Simulation summary

## CeLi2Cs3Br8 in P-3m1, No. 164
r²SCAN+U results
m(Ce): 1.00 μ_B

## PdNi14Fe in Amm2, No. 38
r²SCAN results
m(Fe): 3.18 μ_B
m(Pd): 0.31 μ_B